1. monoclinic W2O3I4 (C2/m, #12): rVV10 Voigt–Reuss–Hill shear modulus 27.91 GPa, E_VRH 70.47 GPa, Voigt-Reuss-Hill Poisson ratio ν_VRH 0.262